DFT results

Within DFT (LDA), wurtzite Al₀.₆₇Sc₀.₃₃N with substitutional Si (4.17% of cations) and substitutional C (4.17% of anions) (zero stress, one Al₃₀Sc₁₆Si₂C₂N₄₆ special quasirandom structure (SQS), single-domain) (remark: the same calculation in r2SCAN+rVV10 missed its lab check) is found to have a piezoelectric charge constant d33 of 27.6 pm/V, a piezoelectric charge constant d31 of -9.8 pm/V, a piezoelectric charge constant d15 of -2.5 pm/V and a d33,f piezo coefficient of a clamped thin film (c-axis direction) of 14.11 pm/V. the gas-phase reaction Zn(NHtBu)2 → Zn(NH2)(NHtBu) + Me2C=CH2 was studied in transition-state theory on ωB97M-V//PBE0-D3(BJ) (remark: not checked against measurements), where its log10 of the high-pressure-limit rate constant in s⁻¹ at 200 °C equals -16.7, its log10 of the high-pressure-limit rate constant in s⁻¹ at 300 °C equals -11.4 and its log10 of the high-pressure-limit rate constant in s⁻¹ at 400 °C equals -7.7.